First-principles data

Task: estimate the DD-r2SCANH with spin-orbit coupling result for triclinic BiLaSrBaO6 in P-1.
Answer: theoretical band gap Eg 4.33 eV

Q: What does HSE06 give for rhombohedral Te4O9 in R-3?
A: The theoretical smallest direct gap is 3.76 eV and the theoretical E_gap with SO coupling is 3.56 eV.